Relaxed structures from a DFT study of the aqueous cleavage of the Si-O bond of Si(CH3)3-OH (a cluster model of a low-k organosilicate) by water (helped by H3PO4); 3 further explicit waters

They can include metastable forms and fragments. Learned potentials proposed many of the starting structures.

The reactants' complex (3 C, 21 H, 9 O, 1 P and 1 Si atoms, singlet), relaxed in B3LYP-D4 in a continuum of water:
35
pbc="F F F"
C -2.775 -0.739 0.047
Si -1.534 -0.382 -1.296
C -2.178 0.88 -2.504
C -0.934 -1.93 -2.134
O -0.142 0.25 -0.555
O -0.274 2.279 1.175
O 2.926 -0.098 2.149
P 2.353 -1.444 1.578
O 2.981 -1.689 0.158
O 0.795 -1.246 1.372
O 2.63 -2.566 2.498
O 2.44 2.153 0.984
O -0.676 0.458 3.142
O 2.331 0.026 -1.666
H -2.368 -1.456 0.779
H -3.698 -1.169 -0.377
H -3.046 0.184 0.586
H -1.425 1.112 -3.275
H -2.444 1.818 -1.989
H -3.082 0.503 -3.01
H -0.168 -1.697 -2.892
H -0.493 -2.627 -1.403
H -1.767 -2.446 -2.638
H -0.249 1.091 -0.033
H -0.867 3.044 1.157
H -0.529 1.726 1.959
H 2.721 0.776 1.66
H 2.761 -1.014 -0.578
H 0.489 -0.677 0.591
H 2.876 2.87 1.47
H 1.47 2.328 1.066
H -0.196 -0.249 2.664
H -1.585 0.131 3.223
H 2.255 -0.396 -2.536
H 1.401 0.194 -1.374

The products' complex (3 C, 21 H, 9 O, 1 P and 1 Si atoms, singlet), relaxed in B3LYP-D4 in a continuum of water:
35
pbc="F F F"
C 1.972 0.49 1.721
Si 1.931 -0.74 0.322
C 3.632 -1.013 -0.393
C 1.164 -2.357 0.843
O -0.748 -1.442 -2.371
O -2.223 -1.957 -0.149
O -0.547 1.944 -0.331
P -1.976 1.587 0.215
O -1.839 0.274 1.066
O -3.022 1.501 -0.841
O -2.314 2.729 1.234
O 0.963 -0.03 -0.866
O -0.434 3.305 2.952
O -2.289 0.558 -3.291
H 2.315 1.478 1.373
H 2.658 0.15 2.514
H 0.969 0.607 2.163
H 4.075 -0.063 -0.737
H 3.593 -1.703 -1.253
H 4.306 -1.45 0.363
H 0.178 -2.199 1.306
H 1.036 -3.034 -0.018
H 1.811 -2.864 1.579
H -0.49 -2.082 -3.052
H -1.711 -1.886 -0.994
H -3.15 -2.051 -0.418
H 0.067 1.151 -0.553
H -2.009 -0.607 0.572
H -1.31 -0.753 -2.821
H 0.431 -0.614 -1.467
H -2.602 0.92 -2.424
H 0.323 2.714 2.805
H -1.584 2.958 1.898
H -0.082 4.198 2.807
H -3.092 0.279 -3.756

An intermediate (3 C, 21 H, 9 O, 1 P and 1 Si atoms, singlet), relaxed in B3LYP-D4 in a continuum of water:
35
pbc="F F F"
C 2.146 -2.087 2.143
Si 1.244 -0.976 0.943
C 2.109 -0.268 -0.556
C -0.475 -0.417 1.426
O 2.029 0.705 1.957
O 1.036 2.978 1.041
O -2.625 -0.753 -1.272
P -1.484 -0.768 -2.379
O -2.258 -0.858 -3.794
O -0.704 -2.044 -2.18
O -0.734 0.528 -2.422
O -0.942 2.623 -0.817
O -3.46 1.607 -0.438
O 0.649 -2.526 -0.089
H 3.07 -2.472 1.681
H 2.42 -1.57 3.074
H 1.52 -2.955 2.406
H 1.857 -0.802 -1.482
H 1.854 0.793 -0.689
H 3.199 -0.332 -0.407
H -0.771 0.468 0.843
H -0.498 -0.137 2.491
H -1.227 -1.201 1.258
H 1.865 0.704 2.913
H 0.339 2.837 0.35
H 1.719 3.511 0.606
H -2.968 0.151 -0.99
H -2.742 -1.691 -3.924
H 1.664 1.579 1.616
H -0.97 3.405 -1.39
H -0.812 1.846 -1.433
H -3.704 1.556 0.499
H -2.604 2.1 -0.461
H 0.089 -2.331 -0.936
H 0.167 -3.204 0.414
